When breakdown of CHOH already adsorbed on rhodium (100) into CH* and OH* is calculated with rev-vdW-DF2 (remark: this method missed its lab check), the intrinsic activation energy of the surface step, from the adsorbed reactant is 0.44 eV.